With r2SCAN meta-GGA, we obtain for YSb2Te (Cmcm) a mass density of 6.36 g cm⁻³, an energy relative to competing phases of 158 meV/atom, a cohesive energy E_c of 3.68 eV/atom and a density of states at the Fermi level of 0.35 per eV per atom.